Computed values

According to r2SCAN meta-GGA, Sr2AgSn3 (space group Pmm2) has an Im ε_inter at ħω = 3 eV of 11 and an Im ε_inter at ħω = 5 eV of 5.0.

At the r2SCAN meta-GGA level, LaYMg2 (space group P4/mmm) shows a formation enthalpy of -0.1 eV/atom.

At the r2SCAN meta-GGA level, Zr3PdPt2Zn2Al (space group Amm2) shows an unscreened Drude plasma energy of 3.59 eV, a smallest principal value of unscreened ħω_p of 2.02 eV, a lowest plasmon energy of 14.38 eV, a solar absorptance of an opaque sample of 43 %, a daylight transmission at 10 nm thickness of 18 % and an energy width ΔE of the hyperbolic window of 0.00 eV.

At the r2SCAN meta-GGA level, Cr3CoB3 (space group Cmcm) shows an elastic stiffness C11 of 432 GPa, an elastic stiffness C12 of 153 GPa, an elastic stiffness C13 of 183 GPa, an elastic stiffness C22 of 390 GPa, an elastic stiffness C23 of 30.7 GPa and an elastic stiffness C33 of 467 GPa.

At the r2SCAN+rVV10 level, C14H24Br3CoN4 (space group P-1) shows a B/G of 1.97, a speed of longitudinal sound waves of 3.62 km/s, a transverse acoustic velocity of 1.99 km/s, a vm of 2.22 km/s, a Debye temperature of 314 K and a κL,min of 0.95 W/mK.

At the r2SCAN+U level, K2ZnMnCl6 (space group R-3) shows an n-type DOS effective mass of 0.43 m_e, an effective density of states in the conduction band at 300 K of 7e+18 cm^-3, a splitting between the lowest CB and the next like-spin CB of 0.92 eV, a hole mass of 0.86 m_e, a m*_DOS,h of 1.8 m_e and a Nv at 300 K of 6.1e+19 cm^-3.

At the r2SCAN meta-GGA level, Ba2ZnTeO6 (space group R-3m) shows a Ba 5p orbital occupancy per atom of 5.9, a band center ε_5p − E_VBM of occupied Ba states of -10.60 eV, a Zn 3d orbital occupancy per atom of 9.9, a band center ε_3d − E_VBM of occupied Zn states of -4.52 eV, a Te 5s orbital occupancy per atom of 0.7 and a band center ε_5s − E_VBM of occupied Te states of -9.07 eV.

At the r2SCAN meta-GGA level, V6AuAl (space group Pm-3) shows a highest spin moment in any atom-centred sphere of 1.03 μB.

At the r2SCAN+rVV10 level, GaGeS (space group R-3m) shows an elastic stiffness C11 of 124 GPa, an elastic stiffness C12 of 34.8 GPa, an elastic stiffness C13 of 15.2 GPa, an elastic stiffness C33 of 47.2 GPa, an elastic stiffness C44 of 15.0 GPa and an elastic stiffness C14 of -1.5 GPa.

According to r2SCAN meta-GGA, Ni3PtSi4 (space group Pm) has a volume per atom of 13 A^3/atom.

According to r2SCAN meta-GGA, BaPdGe3 (space group I4mm) has an Im ε_inter at ħω = 3 eV of 14 and an Im ε_inter at ħω = 5 eV of 7.3.

According to r2SCAN meta-GGA, CuF3 (copper trifluoride) (space group P6_322) has a hydrostatic pressure coefficient of the energy gap of 11.6 meV/GPa, a theoretical volumetric deformation potential of the energy gap of -1.09 eV, a theoretical direct-gap volume deformation potential aV of -0.94 eV, a logarithmic volume derivative of the magnetic moment of -0.19 and a bulk modulus under hydrostatic loading of 94.0 GPa.